Relaxed structures from a DFT study of these cases:
- an O vacancy with added F near the interface of amorphous HfO2 on amorphous SiO2
- an O vacancy near the interface of amorphous HfO2 on amorphous SiO2

They can include metastable forms and reference structures, such as a clean host or a free molecule. Learned potentials proposed many of the starting structures, and made any amorphous part.

A periodic cell (Hf40O149Si35), relaxed in HSE06:
224
Lattice="11 0 0 0 11 0 0 0 24.3671" pbc="T T T"
O 6.997 3.674 0.099
Si 7.959 2.364 0.211
Hf 8.033 7.342 0.165
Hf 3.318 10.779 0.207
O 1.203 3.254 0.569
O 0.771 8.758 0.559
O 6.991 1.252 0.947
Hf 4.323 7.621 0.88
O 9.284 2.797 1.079
Hf 10.587 4.616 1.152
O 6.24 8.018 1.226
O 1.652 0.266 1.262
O 9.007 8.696 1.424
Hf 10.821 10.426 1.403
O 8.728 5.804 1.494
Hf 7.249 10.071 1.49
O 3.976 0.908 1.87
O 3.46 9.294 1.863
O 8.987 0.137 1.984
Hf 2.205 2.087 2.088
O 0.657 5.849 2.295
O 4.163 3.399 2.525
O 3.452 6.711 2.451
Hf 5.643 1.966 2.69
O 0.143 1.332 2.881
O 5.831 10.797 2.928
O 7.377 3.006 2.988
O 0.205 9.12 2.997
Hf 9.241 1.868 3.117
O 9.829 4.104 3.229
Hf 7.927 4.955 3.238
Hf 1.643 7.622 3.224
O 7.545 9.155 3.33
O 1.481 3.412 3.43
Hf 9.337 8.297 3.437
Hf 3.73 10.459 3.495
Hf 4.043 5.109 3.668
O 6.012 5.508 3.651
O 2.531 0.997 3.934
Hf 0.407 4.966 4.33
O 8.365 6.676 4.322
O 8.208 0.59 4.39
O 10.943 7.099 4.415
O 2.786 8.749 4.449
O 5.346 1.683 4.618
O 2.213 5.973 4.569
Hf 6.677 10.128 4.862
Hf 1.149 1.96 5.06
O 10.035 2.32 5.18
O 4.684 10.186 5.218
O 3.904 3.901 5.302
O 9.322 9.093 5.346
O 7.703 4.438 5.454
O 6.163 8.191 5.47
O 4.5 6.312 5.558
Hf 6.578 6.239 5.7
O 0.32 0.169 5.816
O 1.312 3.883 5.825
O 10.212 5.295 6.035
Hf 9.235 0.31 6.111
Hf 4.146 8.39 6.132
Hf 9.904 7.305 6.231
Hf 4.458 2.216 6.33
Hf 9.145 3.609 6.593
Hf 2.789 5.177 6.571
O 2.45 1.664 6.662
O 7.337 10.635 6.704
O 8.108 6.8 7.047
O 8.389 1.841 7.125
O 0.496 8.097 7.154
O 2.778 9.739 7.403
Hf 0.823 10.126 7.422
O 4.936 0.576 7.518
O 5.942 2.908 7.53
O 3.235 7.035 7.475
O 3.475 3.73 7.907
O 5.112 8.789 7.896
O 9.816 10.42 7.89
O 0.03 3.08 8.002
O 1.275 5.579 7.971
O 5.888 5.797 8.027
Hf 6.804 1.004 8.208
Hf 1.885 2.304 8.586
O 8.784 4.195 8.558
Hf 1.734 7.44 8.789
O 0.915 0.537 8.903
Hf 7.838 6.082 8.931
Hf 4.077 10.373 8.945
Hf 5.172 4.023 9.173
Hf 10.924 4.652 9.246
O 9.831 6.509 9.231
Hf 4.928 7.386 9.305
O 3.442 1.338 9.498
O 8.514 1.217 9.61
O 0.496 8.975 9.584
O 6.171 10.489 9.592
O 3.242 8.508 9.679
O 6.976 7.643 9.764
O 6.14 2.282 9.95
O 3.821 5.799 9.897
Hf 10.122 10.955 9.878
O 1.536 3.676 10.111
O 6.886 4.727 10.195
Hf 8.057 3.048 10.387
O 1.111 6.3 10.474
O 9.117 9.307 10.642
O 4.122 3.651 10.945
O 9.909 3.802 10.914
Hf 10.449 7.704 10.855
Hf 7.092 9.356 10.966
O 3.977 10.607 11.206
Hf 2.638 4.992 11.332
O 5.163 8.332 11.264
O 10.628 1.083 11.42
Hf 4.252 1.69 11.433
O 9.002 6.661 11.868
Si 4.202 9.32 12.148
O 7.507 10.883 12.132
O 2.641 1.913 12.448
O 8.236 2.387 12.389
Hf 10.379 2.637 12.533
O 0.359 7.898 12.565
O 5.708 1.709 12.791
Si 7.205 1.2 12.975
O 3.386 5.881 12.983
O 7.261 8.178 12.956
O 2.925 8.784 12.964
O 0.787 4.17 13.071
Si 8.415 7.053 13.291
O 5.26 9.771 13.335
Si 1.614 1.525 13.688
O 1.685 10.894 13.834
O 7.782 5.804 14.104
Si 0.045 7.638 14.108
Si 6.162 8.679 14.099
O 9.613 3.975 14.348
Si 4.263 6.071 14.315
O 9.441 7.827 14.284
Si 2.215 9.473 14.274
O 5.319 7.335 14.352
O 7.629 0.93 14.518
Si 0.209 4.583 14.534
O 5.037 4.656 14.539
O 0.336 6.157 14.665
O 0.985 8.643 14.921
O 2.51 2.078 14.964
Si 8.339 4.708 15.156
O 7.058 9.406 15.237
O 3.316 9.524 15.456
O 7.135 3.776 15.701
O 3.448 6.323 15.712
Si 7.702 10.851 15.709
O 0.616 3.948 15.941
Si 5.506 3.894 15.89
O 4.818 2.451 16.13
O 9.226 10.877 16.284
Si 3.272 1.998 16.358
O 9.079 5.402 16.401
O 0.264 1.466 16.871
O 6.827 0.3 16.98
Si 3.333 9.991 16.995
O 3.071 0.564 17.054
Si 0.87 2.959 17.193
O 5.003 4.788 17.158
Si 4.178 6.194 17.161
O 2.469 2.967 17.396
O 5.32 7.308 17.415
Si 9.999 0.653 17.489
O 4.789 9.807 17.582
O 2.385 9.066 17.916
Si 8.92 5.697 17.983
Si 6.159 10.375 18.108
O 7.619 6.551 18.212
O 9.119 1.792 18.264
O 3.083 6.48 18.314
O 10.19 6.52 18.513
O 7.01 9.042 18.469
O 0.141 3.437 18.562
Si 6.435 7.53 18.56
O 10.399 10.587 18.637
O 8.693 4.318 18.774
Si 2.595 7.881 19.005
Si 9.652 3.079 19.108
O 5.959 0.253 19.428
O 1.206 7.611 19.714
Si 10.674 7.219 19.884
O 5.904 7.157 20.043
Si 9.876 10.191 20.124
O 3.636 8.368 20.162
O 9.863 8.582 20.223
O 8.385 10.739 20.394
Si 6.976 0.473 20.646
O 9.607 2.843 20.715
O 7.149 2.056 20.813
O 10.492 6.165 21.104
Si 4.706 7.543 21.064
O 10.849 10.887 21.214
O 3.93 6.248 21.643
Si 8.286 2.822 21.659
O 7.75 4.295 22.023
O 6.285 10.89 21.968
O 5.373 8.444 22.255
O 0.969 1.881 22.592
O 1.003 7.537 22.627
Si 0.401 0.348 22.654
O 5.165 4.219 22.691
Si 10.656 6.582 22.667
O 2.566 4.119 22.77
Si 3.845 5.15 22.85
O 1.705 10.303 22.949
Si 6.121 9.685 22.996
O 8.478 2.021 23.066
O 9.392 7.421 23.143
Si 6.649 4.615 23.178
Si 1.96 2.802 23.506
O 6.753 6.141 23.6
Si 1.562 8.71 23.552
O 10.786 5.343 23.708
O 3.156 8.647 23.849
O 7.49 9.314 23.773
O 10.439 0.067 23.885
O 3.099 1.792 24.062
O 3.888 5.964 24.233
O 5.261 10.244 24.268

A periodic cell (FHf40O149Si35, net moment 1 μB), relaxed in r2SCAN:
225
Lattice="11 0 0 0 11 0 0 0 24.3671" pbc="T T T"
O 7.024 3.658 0.077
Hf 8.021 7.345 0.144
Si 8.007 2.356 0.189
Hf 3.261 10.732 0.268
O 0.775 8.63 0.467
O 1.187 3.282 0.571
O 7.059 1.216 0.926
Hf 4.316 7.584 0.938
O 9.32 2.796 1.065
Hf 10.588 4.64 1.153
O 6.236 8.016 1.243
Hf 10.791 10.239 1.242
O 1.535 0.254 1.293
O 8.702 5.792 1.411
O 9.038 8.694 1.408
Hf 7.298 10.08 1.506
O 3.956 0.852 1.874
O 3.392 9.26 1.886
O 9.12 0.147 1.992
Hf 2.257 2.135 2.078
O 0.631 5.904 2.29
O 4.27 3.322 2.417
O 3.422 6.683 2.497
Hf 5.696 1.908 2.668
O 7.409 2.972 2.947
O 5.824 10.769 2.902
O 0.274 1.766 2.984
O 0.226 9.097 2.962
Hf 9.287 1.916 3.108
Hf 7.877 4.95 3.137
O 9.815 4.15 3.212
Hf 1.638 7.597 3.276
O 7.584 9.186 3.329
O 1.927 3.714 3.374
Hf 9.364 8.299 3.463
Hf 3.672 10.468 3.523
Hf 3.9 4.958 3.601
O 5.933 5.452 3.555
O 2.541 1.046 3.922
O 8.293 6.667 4.223
Hf 0.457 4.946 4.328
O 8.195 0.596 4.352
O 10.891 7.106 4.465
O 2.743 8.792 4.5
O 5.423 1.676 4.625
O 2.221 6.035 4.664
Hf 6.659 10.172 4.84
Hf 1.091 2.095 4.972
O 9.918 2.286 5.209
O 4.663 10.234 5.231
O 4.014 3.942 5.353
O 7.61 4.429 5.376
O 6.16 8.245 5.408
O 9.31 9.075 5.367
Hf 6.548 6.276 5.529
O 4.516 6.369 5.59
O 0.295 0.223 5.701
O 1.422 3.902 5.9
Hf 9.208 0.371 6.086
O 10.203 5.266 6.07
Hf 4.147 8.408 6.126
Hf 4.509 2.214 6.318
Hf 9.884 7.287 6.273
Hf 9.023 3.645 6.513
O 2.51 1.64 6.603
Hf 2.837 5.221 6.582
O 7.303 10.671 6.702
O 8.025 6.759 6.993
O 8.389 1.848 7.195
O 0.497 8.099 7.161
Hf 0.837 10.152 7.242
O 2.78 9.74 7.378
O 4.92 0.591 7.547
O 3.232 7.072 7.519
O 5.96 2.904 7.62
O 9.827 10.371 7.81
O 5.116 8.809 7.889
O 0.048 3.056 8.024
O 3.471 3.738 7.969
O 1.297 5.575 8.026
O 5.805 5.778 8.146
Hf 6.803 0.98 8.234
Hf 1.893 2.292 8.399
O 8.822 4.277 8.453
O 0.926 0.509 8.743
Hf 1.703 7.479 8.8
Hf 7.785 6.046 8.896
Hf 4.027 10.375 8.937
Hf 10.84 4.685 9.141
Hf 5.147 4.031 9.231
O 9.799 6.562 9.174
Hf 4.932 7.413 9.297
O 3.351 1.314 9.497
O 0.448 8.988 9.639
O 6.111 10.475 9.614
O 8.461 1.135 9.683
O 3.213 8.532 9.696
O 6.97 7.631 9.778
Hf 10.146 10.84 9.773
O 3.818 5.838 9.959
O 5.988 2.215 10.088
O 6.922 4.633 10.194
O 1.422 3.592 10.269
O 1.07 6.296 10.493
Hf 8.001 2.923 10.586
O 9.084 9.3 10.67
O 9.874 3.756 10.857
Hf 10.402 7.684 10.867
O 4.005 3.659 11.023
Hf 7.074 9.37 10.982
O 10.775 0.95 11.282
Hf 4.269 1.688 11.337
O 5.155 8.344 11.285
O 3.901 10.612 11.279
Hf 2.651 5.131 11.389
Hf 0.335 2.722 11.75
O 8.973 6.633 11.883
Si 4.191 9.307 12.182
O 7.326 10.884 12.2
O 2.37 1.879 12.319
O 7.852 2.443 12.453
O 0.342 7.898 12.569
O 5.421 1.576 12.929
O 3.442 5.904 13.028
O 7.25 8.193 12.983
O 2.931 8.669 12.981
Si 6.988 1.196 13.062
O 0.964 4.184 13.087
Si 8.383 7.037 13.306
O 5.19 9.729 13.427
Si 1.99 1.37 13.795
F 0.397 1.754 13.832
O 1.994 10.819 13.995
O 7.708 5.822 14.131
Si 0.037 7.606 14.11
Si 6.154 8.658 14.148
O 9.619 4.082 14.328
O 9.435 7.781 14.304
Si 4.301 6.035 14.383
O 5.354 7.29 14.424
Si 2.322 9.291 14.357
Si 0.192 4.556 14.49
O 7.419 0.93 14.602
O 5.036 4.598 14.609
O 0.402 6.134 14.642
O 2.778 2.178 14.902
O 0.972 8.631 14.931
Si 8.368 4.743 15.15
O 7.034 9.377 15.303
O 3.401 9.259 15.554
O 7.191 3.799 15.764
O 3.447 6.284 15.757
Si 7.655 10.844 15.751
O 0.683 3.865 15.859
Si 5.575 3.896 15.974
O 9.217 10.903 16.221
O 4.935 2.429 16.276
Si 3.39 1.979 16.398
O 9.095 5.47 16.394
O 0.303 1.422 16.844
O 3.071 0.482 16.865
Si 3.363 9.912 17.032
O 6.864 0.261 17.089
Si 0.891 2.926 17.153
O 5.035 4.802 17.224
Si 4.177 6.193 17.212
Si 10 0.638 17.445
O 2.497 2.899 17.385
O 5.292 7.34 17.458
O 4.777 9.843 17.717
Si 8.915 5.713 17.974
O 2.367 9.066 17.973
O 9.153 1.792 18.238
O 7.587 6.522 18.232
Si 6.178 10.361 18.22
O 3.07 6.466 18.359
O 0.171 3.44 18.509
O 10.178 6.552 18.5
Si 6.417 7.504 18.614
O 7.005 9.014 18.579
O 10.363 10.541 18.578
O 8.717 4.318 18.751
Si 9.684 3.084 19.078
Si 2.58 7.867 19.057
O 5.966 0.255 19.523
O 1.184 7.6 19.748
Si 10.644 7.22 19.889
O 5.87 7.09 20.081
Si 9.89 10.192 20.096
O 3.623 8.363 20.207
O 9.839 8.586 20.235
O 8.426 10.782 20.426
Si 7.018 0.515 20.705
O 9.667 2.86 20.69
O 7.197 2.104 20.803
O 10.429 6.146 21.086
Si 4.702 7.545 21.111
O 10.946 10.886 21.113
Si 8.351 2.854 21.645
O 3.916 6.274 21.729
O 7.806 4.324 22.022
O 6.348 10.974 22.055
O 5.407 8.501 22.232
O 1.027 7.484 22.536
Si 0.434 0.304 22.593
O 0.981 1.848 22.6
Si 10.648 6.565 22.646
O 5.191 4.211 22.67
O 2.587 4.092 22.783
Si 3.864 5.126 22.894
O 1.736 10.256 22.928
O 8.545 2.033 23.043
Si 6.111 9.732 23.028
O 9.411 7.441 23.146
Si 6.675 4.614 23.162
Si 1.945 2.793 23.529
Si 1.61 8.632 23.479
O 6.748 6.15 23.569
O 10.789 5.328 23.68
O 3.187 8.572 23.843
O 7.482 9.34 23.808
O 10.405 10.955 23.756
O 3.059 1.782 24.143
O 3.925 5.897 24.305
O 5.209 10.263 24.275

A periodic cell (FHf40O149Si35, net moment 1 μB), relaxed in r2SCAN:
225
Lattice="11 0 0 0 11 0 0 0 24.3671" pbc="T T T"
O 7.047 3.723 0.059
Si 7.988 2.394 0.18
Hf 8.045 7.375 0.154
Hf 3.333 10.789 0.218
O 1.225 3.278 0.566
O 0.825 8.75 0.604
O 7.01 1.283 0.909
Hf 4.337 7.618 0.904
O 9.303 2.82 1.077
Hf 10.602 4.622 1.154
O 6.252 8.024 1.218
O 1.655 0.284 1.259
O 9.038 8.738 1.402
Hf 10.822 10.443 1.408
O 8.724 5.846 1.484
Hf 7.252 10.112 1.471
O 3.979 0.923 1.876
O 3.466 9.305 1.873
O 8.989 0.165 1.979
Hf 2.211 2.111 2.089
O 0.658 5.876 2.284
O 4.143 3.4 2.53
O 3.438 6.724 2.468
Hf 5.637 1.98 2.721
O 0.143 1.377 2.858
O 5.829 10.823 2.929
O 7.366 3.033 2.968
O 0.19 9.162 3.016
Hf 9.234 1.899 3.104
O 9.81 4.141 3.227
Hf 7.899 4.989 3.199
Hf 1.619 7.651 3.205
O 7.526 9.154 3.292
O 1.485 3.455 3.425
Hf 9.322 8.302 3.405
Hf 3.716 10.477 3.501
O 5.974 5.52 3.622
Hf 4.002 5.109 3.675
O 2.521 1.02 3.934
Hf 0.388 5.001 4.338
O 8.336 6.683 4.319
O 8.163 0.617 4.362
O 10.909 7.12 4.396
O 2.748 8.773 4.454
O 5.322 1.713 4.647
O 2.188 6.003 4.585
Hf 6.665 10.115 4.842
Hf 1.133 1.991 5.048
O 10.01 2.334 5.155
O 4.675 10.189 5.218
O 3.873 3.897 5.32
O 9.255 9.114 5.305
O 7.641 4.437 5.428
O 6.139 8.184 5.428
O 4.476 6.302 5.566
O 0.275 0.175 5.693
Hf 6.546 6.236 5.684
O 1.282 3.909 5.831
O 10.173 5.32 6.028
Hf 9.197 0.341 6.073
Hf 4.118 8.377 6.116
Hf 9.832 7.329 6.21
Hf 4.412 2.215 6.373
Hf 9.085 3.624 6.549
Hf 2.769 5.169 6.594
O 2.402 1.635 6.659
O 7.293 10.65 6.694
O 8.046 6.824 7.044
O 8.367 1.845 7.133
O 0.456 8.082 7.117
Hf 0.807 10.123 7.264
O 2.754 9.687 7.367
O 4.891 0.553 7.512
O 3.212 7.023 7.491
O 5.907 2.885 7.614
O 9.787 10.345 7.775
O 3.428 3.719 7.947
O 5.097 8.771 7.869
O 0.017 3.082 7.971
O 1.245 5.591 7.99
O 5.841 5.771 8.049
Hf 6.773 0.978 8.205
O 8.806 4.28 8.442
Hf 1.794 2.272 8.624
O 0.874 0.446 8.769
Hf 1.683 7.482 8.77
Hf 7.79 6.045 8.921
Hf 4.026 10.343 8.928
Hf 5.119 4.017 9.244
Hf 10.826 4.697 9.156
O 9.781 6.533 9.242
Hf 4.916 7.381 9.296
O 3.377 1.274 9.486
O 8.421 1.14 9.629
O 0.428 8.981 9.581
O 6.095 10.456 9.585
O 3.211 8.498 9.679
O 6.939 7.604 9.791
Hf 10.092 10.841 9.779
O 3.867 5.778 9.944
O 5.971 2.204 10.075
O 1.466 3.759 10.185
O 6.9 4.621 10.176
O 1.105 6.374 10.495
Hf 8.003 2.91 10.583
O 9.045 9.263 10.616
O 9.906 3.648 10.792
Hf 10.422 7.711 10.882
O 3.976 3.619 11.033
Hf 7.053 9.357 10.978
Hf 4.289 1.653 11.34
O 5.145 8.312 11.286
O 3.911 10.575 11.269
O 10.559 0.794 11.419
Hf 2.617 5.115 11.409
Hf 0.401 2.531 11.593
O 9.036 6.625 11.928
Si 4.2 9.284 12.192
O 7.327 10.894 12.156
O 2.38 1.766 12.296
O 7.809 2.46 12.444
O 0.327 8.053 12.577
O 5.419 1.541 12.944
O 1.021 4.146 12.926
O 3.465 5.9 13.025
O 7.288 8.193 12.986
O 2.954 8.659 13.014
Si 6.994 1.187 13.053
Si 8.424 7.043 13.339
O 5.226 9.718 13.41
Si 1.99 1.327 13.795
F 0.423 1.756 13.817
O 1.945 10.781 14.047
Si 0.066 7.613 14.095
Si 6.181 8.649 14.146
O 7.735 5.841 14.168
O 9.633 4.083 14.257
Si 0.227 4.511 14.328
O 9.471 7.781 14.348
Si 4.323 6.031 14.376
O 5.376 7.287 14.415
Si 2.344 9.268 14.395
O 0.437 6.095 14.457
O 7.466 0.904 14.576
O 5.068 4.601 14.608
O 2.829 2.14 14.862
O 1.037 8.542 14.987
Si 8.419 4.732 15.141
O 7.05 9.367 15.309
O 3.446 9.288 15.573
O 0.718 3.848 15.723
O 7.228 3.801 15.762
O 3.47 6.289 15.751
Si 7.662 10.838 15.751
Si 5.611 3.911 15.975
O 4.947 2.455 16.285
O 9.207 10.884 16.272
Si 3.402 1.998 16.379
O 9.175 5.424 16.395
O 0.286 1.446 16.811
O 3.084 0.51 16.886
O 6.82 0.284 17.049
Si 0.876 2.962 17.063
Si 3.369 9.939 17.051
O 5.08 4.832 17.221
Si 4.205 6.213 17.202
O 2.48 2.934 17.326
O 5.308 7.374 17.441
Si 10.005 0.663 17.458
O 4.758 9.862 17.786
Si 8.944 5.732 17.959
O 2.356 9.081 17.966
O 7.626 6.582 18.149
O 9.144 1.823 18.228
Si 6.177 10.396 18.214
O 3.095 6.486 18.349
O 0.139 3.505 18.406
O 10.201 6.56 18.522
Si 6.45 7.542 18.578
O 7.027 9.058 18.554
O 10.406 10.611 18.625
O 8.698 4.359 18.769
Si 9.683 3.125 19.046
Si 2.601 7.885 19.047
O 5.993 0.305 19.512
O 1.222 7.609 19.772
Si 10.677 7.239 19.902
O 5.92 7.125 20.054
Si 9.906 10.22 20.125
O 3.661 8.39 20.177
O 9.874 8.611 20.234
O 8.429 10.789 20.432
Si 7.035 0.548 20.701
O 9.697 2.892 20.663
O 7.228 2.134 20.802
O 10.484 6.178 21.116
Si 4.738 7.571 21.078
O 10.91 10.901 21.199
Si 8.386 2.891 21.632
O 3.947 6.301 21.69
O 6.349 0.007 22.047
O 7.839 4.363 21.998
O 5.42 8.528 22.217
O 0.988 1.889 22.603
O 5.22 4.25 22.642
Si 0.429 0.349 22.658
Si 10.669 6.593 22.677
O 1.034 7.527 22.651
O 2.606 4.131 22.77
Si 3.891 5.161 22.862
O 8.563 2.079 23.041
Si 6.149 9.746 23.006
O 1.731 10.301 22.971
Si 6.704 4.661 23.132
O 9.428 7.467 23.154
Si 1.989 2.816 23.506
O 6.78 6.195 23.542
Si 1.597 8.7 23.577
O 10.779 5.34 23.705
O 3.2 8.634 23.848
O 7.518 9.353 23.777
O 10.445 0.052 23.875
O 3.128 1.801 24.057
O 3.945 5.937 24.27
O 5.286 10.269 24.296

A periodic cell (FHf40O149Si35, net moment 1 μB), relaxed in r2SCAN:
225
Lattice="11 0 0 0 11 0 0 0 24.3671" pbc="T T T"
O 7.018 3.705 0.047
Si 7.979 2.392 0.173
Hf 8.044 7.366 0.16
Hf 3.322 10.781 0.213
O 1.205 3.271 0.558
O 0.809 8.75 0.584
O 7.011 1.28 0.919
Hf 4.337 7.619 0.898
O 9.293 2.82 1.068
Hf 10.6 4.616 1.157
O 6.252 8.021 1.22
O 1.648 0.283 1.258
O 9.046 8.732 1.403
Hf 10.82 10.427 1.39
O 8.72 5.847 1.504
Hf 7.262 10.102 1.481
O 3.99 0.912 1.859
O 3.451 9.297 1.872
O 9 0.164 1.977
Hf 2.233 2.115 2.063
O 0.662 5.876 2.279
O 4.163 3.398 2.511
O 3.454 6.725 2.471
Hf 5.654 1.973 2.686
O 0.156 1.4 2.882
O 5.841 10.809 2.925
O 7.375 3.03 2.973
O 0.202 9.153 3.006
Hf 9.236 1.896 3.105
O 9.823 4.128 3.226
Hf 7.91 4.983 3.225
Hf 1.634 7.647 3.207
O 7.542 9.139 3.299
O 1.514 3.465 3.402
Hf 9.34 8.288 3.407
Hf 3.734 10.472 3.493
O 5.99 5.515 3.635
Hf 4.019 5.103 3.669
O 2.541 1.016 3.906
Hf 0.396 4.998 4.327
O 8.359 6.674 4.346
O 8.179 0.602 4.364
O 10.927 7.111 4.396
O 2.752 8.774 4.459
O 5.351 1.702 4.617
O 2.202 5.991 4.581
Hf 6.682 10.102 4.848
Hf 1.128 1.984 4.989
O 10.007 2.325 5.166
O 4.694 10.179 5.21
O 3.887 3.893 5.308
O 9.284 9.1 5.305
O 6.161 8.173 5.446
O 7.66 4.428 5.451
O 0.294 0.157 5.643
O 4.491 6.292 5.572
Hf 6.556 6.224 5.715
O 1.281 3.885 5.815
O 10.188 5.303 6.023
Hf 9.215 0.337 6.071
Hf 4.13 8.368 6.117
Hf 9.838 7.305 6.214
Hf 4.462 2.212 6.332
O 2.441 1.656 6.596
Hf 9.107 3.617 6.585
Hf 2.762 5.159 6.578
O 7.315 10.644 6.696
O 8.066 6.805 7.073
O 0.482 8.024 7.12
O 8.402 1.826 7.164
Hf 0.848 10.066 7.176
O 2.799 9.718 7.312
O 3.164 7.023 7.447
O 4.91 0.567 7.516
O 5.943 2.896 7.573
O 9.829 10.289 7.744
O 3.442 3.693 7.924
O 5.097 8.745 7.88
O 0.009 3.049 7.992
O 1.267 5.498 8.024
O 5.85 5.78 8.056
Hf 6.787 0.975 8.222
Hf 1.833 2.246 8.498
O 8.813 4.255 8.489
O 0.908 0.455 8.61
Hf 1.679 7.399 8.792
Hf 4.028 10.335 8.916
Hf 7.815 6.049 8.959
Hf 5.138 4.015 9.203
Hf 10.846 4.615 9.244
O 9.818 6.495 9.252
Hf 4.917 7.377 9.326
O 3.336 1.261 9.468
O 3.195 8.488 9.645
O 0.44 8.925 9.586
O 6.101 10.453 9.579
O 8.471 1.111 9.67
Hf 10.135 10.796 9.713
O 6.95 7.618 9.802
O 3.807 5.791 9.924
O 5.975 2.19 10.016
O 6.883 4.633 10.177
O 1.417 3.551 10.255
O 1.088 6.25 10.498
Hf 7.976 2.916 10.583
O 9.084 9.282 10.668
O 9.871 3.625 10.883
Hf 10.42 7.671 10.887
O 4.03 3.631 10.974
Hf 7.073 9.38 10.987
O 0.07 0.821 11.061
O 3.886 10.579 11.236
Hf 4.245 1.654 11.327
O 5.13 8.333 11.28
Hf 2.617 5.034 11.408
Hf 0.25 2.529 11.94
O 8.957 6.623 11.86
Si 4.179 9.306 12.185
O 7.332 10.928 12.155
O 2.427 1.923 12.321
O 7.67 2.525 12.428
O 0.383 7.83 12.569
O 5.359 1.508 12.925
O 3.448 5.844 13.034
O 7.279 8.233 12.957
O 2.919 8.711 13.01
Si 6.944 1.21 13.054
O 0.976 4.205 13.068
Si 8.384 7.045 13.285
F 10.1 1.935 13.365
O 5.209 9.744 13.397
Si 2.037 1.483 13.85
O 2.023 10.903 14.02
O 7.634 5.888 14.121
Si 0.083 7.59 14.123
Si 6.163 8.665 14.121
O 9.472 7.731 14.281
O 9.622 4.312 14.395
Si 4.312 6.032 14.385
O 5.341 7.309 14.352
Si 2.307 9.369 14.373
Si 0.231 4.591 14.485
O 7.399 0.931 14.582
O 5.063 4.613 14.667
O 0.532 6.158 14.705
O 3.014 2.192 14.894
O 0.943 8.705 14.909
Si 8.347 4.901 15.197
O 7.041 9.373 15.281
O 3.372 9.296 15.585
Si 7.638 10.849 15.734
O 0.689 3.798 15.819
O 7.238 3.89 15.826
O 3.521 6.343 15.789
Si 5.624 3.941 16.039
O 9.187 10.883 16.244
Si 3.503 2.012 16.427
O 5.048 2.462 16.378
O 8.951 5.749 16.433
O 0.335 1.365 16.839
O 3.217 0.522 16.934
O 6.789 0.257 17.042
Si 0.923 2.878 17.124
Si 3.38 9.94 17.064
Si 4.295 6.265 17.223
O 5.035 4.815 17.289
Si 10.015 0.607 17.443
O 2.526 2.902 17.362
O 5.559 7.269 17.389
O 4.786 9.706 17.757
Si 8.966 5.767 18.036
O 2.33 9.183 18.029
O 9.167 1.761 18.23
Si 6.171 10.343 18.198
O 3.239 6.662 18.38
O 0.213 3.383 18.492
O 10.316 6.495 18.52
O 8.774 4.288 18.634
O 7.085 9.057 18.561
O 10.378 10.533 18.603
O 7.758 6.577 18.65
Si 6.515 7.542 18.67
Si 9.713 3.062 19.039
Si 2.615 7.99 19.1
O 5.956 0.247 19.499
O 1.249 7.602 19.794
Si 10.711 7.212 19.908
O 5.8 7.218 20.08
Si 9.886 10.178 20.113
O 9.88 8.569 20.237
O 3.589 8.518 20.299
O 8.41 10.751 20.431
Si 7.007 0.504 20.682
O 9.656 2.877 20.659
O 7.195 2.092 20.785
O 10.497 6.153 21.121
Si 4.659 7.63 21.138
O 10.888 10.885 21.181
Si 8.342 2.863 21.616
O 3.877 6.332 21.707
O 7.793 4.336 21.976
O 6.323 10.974 22.036
O 5.394 8.504 22.308
Si 0.414 0.34 22.636
O 0.979 1.88 22.585
O 5.187 4.273 22.63
O 1.027 7.517 22.648
Si 10.662 6.585 22.677
O 2.579 4.133 22.768
Si 3.854 5.175 22.862
O 8.534 2.064 23.032
Si 6.143 9.745 23.035
O 1.72 10.297 22.953
Si 6.678 4.654 23.124
O 9.418 7.459 23.15
Si 1.967 2.813 23.496
O 6.783 6.18 23.553
Si 1.586 8.7 23.561
O 10.767 5.337 23.712
O 3.187 8.64 23.849
O 7.52 9.359 23.792
O 10.44 0.049 23.862
O 3.107 1.807 24.068
O 3.923 5.938 24.277
O 5.284 10.282 24.32
